First-principles data

UNiSr2O6 [P21/c], (001) facet, top layer 2 O, then NiU, from the bulk band edges; HSE06; IP: 4.99 eV
GaCrSnO6 [P42nm], (100) surface, ending in 3 O over GaCrSn, from the bulk band edges; r2SCAN; IP: 7.14 eV
Ba3CrO5 [I4/mcm], (100) surface, ending in Ba over 2 O, from the bulk band edges; r2SCAN+U (remark: The ionisation energy lies outside the usual range, so it may be wrong); IP: 1.41 eV
Ag3AsSe3 [R3c], (11-20) facet, top layer Ag, then AgSe, from the bulk band edges; HSE06; IP: 5.06 eV
monoclinic praseodymium scandium borate, (11-1) facet, top layer 3 O, then ScO, from the bulk band edges; HSE06 (remark: 4f levels left out); IP: 7.88 eV
TeO2 [C2], (001) surface, ending in half a plane of O over O and Te, from the bulk band edges; HSE06; IP: 6.30 eV
sodium tetrachlorozincate [Pnma], (100) facet, top layer Na, then 2 Cl, from the bulk band edges; r2SCAN; IP: 7.21 eV
Ga2Sr3As4 [C2/c], (110) facet, top layer As, then Ga, from the bulk band edges; r2SCAN+rVV10; IP: 3.65 eV
Cu(BF4)2 [C2/m], (110) surface, ending in F over F and B, from the bulk band edges; HSE06; IP: 11.10 eV
magnesium thiogallate [C2/c], (100) facet, top layer S, then half a layer of S, S, Ga, 2 Ga, half a layer of S and 2 S, from the bulk band edges; r2SCAN; IP: 6.48 eV
Sr2InTaO6 [C2/m], (11-1) surface, ending in Sr1.5O1.5 (out of Sr2O2) over O, from the bulk band edges; r2SCAN; IP: 4.64 eV
GeSi7 [P-43m], (110) facet, top layer 4 Si, then GeSi3, from the bulk band edges; HSE06; IP: 5.43 eV
Cr2PbRb2O8 [R-3m], (11-20) facet, top layer 2 O, then Rb2PbCr2O4, from the bulk band edges; r2SCAN; IP: 7.07 eV
pinchite (Hg5O4Cl2), (110) facet, top layer Cl, then half a layer of Hg, 2 O, Hg and Hg3O2, from the bulk band edges; HSE06; IP: 7.94 eV
Al2Cs2As2O7 [Imm2], (010) facet, top layer half a layer of Cs2O, then AlO, from the bulk band edges; r2SCAN; IP: 4.86 eV
CuEr3SiS7 [P63], (11-20) facet, top layer Er (out of ErS), then Er, S (out of ErS) and 2 S, from the bulk band edges; HSE06 (remark: 4f levels left out); IP: 4.77 eV